DFT results

linear response in r2SCAN predicts that orthorhombic PdGe has an electron-phonon coupling λ of 0.32.
linear response in r2SCAN gives NdPt2B in P6222 an electron-phonon coupling λ of 0.23.
linear response in r2SCAN predicts that Li₅CuAl₂ intermetallic in R3m, #160 (spin-orbit: if heavy) has an electron-phonon coupling λ of 0.53.
linear response in r2SCAN gives Pd5B2 in C2/c an electron-phonon coupling λ of 0.309.
linear response in r2SCAN gives NiBe4Al in F-43m an electron-phonon coupling λ of 0.25.
linear response in r2SCAN gives Y₄ZnS₂ (yttrium zinc sulfide) in Cmcm, #63 an electron-phonon coupling λ of 0.53.
linear response in r2SCAN predicts that Sc3ZrN3 in C2/m (spin-orbit: if heavy) has an electron-phonon coupling λ of 0.42.
linear response in r2SCAN predicts that Cu3GeSe4 in I-42m has an electron-phonon coupling λ of 0.25.
linear response in r2SCAN predicts that ScC (scandium carbide) in Pnma, #62 has an electron-phonon coupling λ of 0.42.
linear response in r2SCAN gives Ti₂Zn₃Al₃ intermetallic in Pmmm, #47 an electron-phonon coupling λ of 0.17.
linear response in r2SCAN gives Ca₂Er₃Te₆ (calcium erbium telluride) in C2/m, #12 an electron-phonon coupling λ of 0.18.
linear response in r2SCAN gives Sc₃AsS₂ in Immm, #71 an electron-phonon coupling λ of 0.42.